{"compound": "Ba2Cu3O5", "space_group": "Immm", "system": "(010) surface, 5.9 Å film", "method": "BEEF-vdW", "remark": "doubtful: it includes the strain energy of another functional's geometry", "surface energy σ [J/m^2]": 0.72}
{"compound": "(100) Y4SiAs2Se surface", "space_group": "I-4m2", "system": "14.3 Å film", "method": "LDA", "remark": "doubtful: it includes the strain energy of another functional's geometry", "surface energy σ [J/m^2]": 0.87}
{"compound": "Ag3In", "space_group": "I4/mmm", "system": "(100) surface, 8.3 Å film", "method": "PET-MAD-S 1.6 (machine-learned potential)", "surface energy σ [J/m^2]": 0.90}
{"compound": "(100) InPd2Th2 surface", "space_group": "P4/mbm", "system": "11.7 Å film", "method": "HSE03", "remark": "doubtful: it includes the strain energy of another functional's geometry", "surface energy σ [J/m^2]": 1.53}
{"compound": "YScN2", "space_group": "I41/amd", "system": "(110) surface, 6.6 Å film", "method": "HSE06", "surface energy σ [J/m^2]": 2.19}
{"compound": "Rb2HfCl6", "space_group": "R-3", "system": "(10-11) surface, 11.6 Å film", "method": "MS-PBEl", "remark": "doubtful: it includes the strain energy of another functional's geometry", "surface energy σ [J/m^2]": 0.02}
{"compound": "TaNi3", "space_group": "R-3m", "system": "(0001) surface, 19.2 Å film", "method": "HISS", "remark": "doubtful: it includes the strain energy of another functional's geometry", "surface energy σ [J/m^2]": 2.50}
{"compound": "(101) RuV8 surface", "space_group": "I4/mmm", "system": "11.2 Å film", "method": "r²SCAN", "surface energy σ [J/m^2]": 2.98}
{"compound": "MgNi5", "space_group": "Cmmm", "system": "(100) surface, 10.7 Å film", "method": "r²SCAN+rVV10", "surface energy σ [J/m^2]": 2.38}
{"compound": "(0001) In3CuAg3 surface", "space_group": "P63/mmc", "system": "11.2 Å film", "method": "PBEsol", "surface energy σ [J/m^2]": 0.84}
{"compound": "(110) Al5AgCo4 surface", "space_group": "P4/mmm", "system": "8.0 Å film", "method": "HSE06", "remark": "doubtful: it includes the strain energy of another functional's geometry", "surface energy σ [J/m^2]": 2.13}
{"compound": "(001) NiIr2 surface", "space_group": "Pnma", "system": "15.8 Å film", "method": "PET-OMat-S (machine-learned potential)", "surface energy σ [J/m^2]": 2.29}
{"compound": "SrNi3Ge2", "space_group": "P63/mmc", "system": "(10-10) surface, 10.4 Å film", "method": "HISS", "remark": "doubtful: it includes the strain energy of another functional's geometry", "surface energy σ [J/m^2]": 1.68}
{"compound": "(010) Zn2CdRb2S4 surface", "space_group": "C2/m", "system": "7.7 Å film", "method": "PET-OMat-S+D3(BJ) (machine-learned potential)", "surface energy σ [J/m^2]": 0.65}
{"compound": "Ba2PdSe", "space_group": "R-3m", "system": "(11-20) surface, 4.6 Å film", "method": "r²SCAN", "surface energy σ [J/m^2]": 0.51}
{"compound": "(10-10) AlPd3Sc2 surface", "space_group": "P-3m1", "system": "3.9 Å film", "method": "PBEsol", "surface energy σ [J/m^2]": 1.62}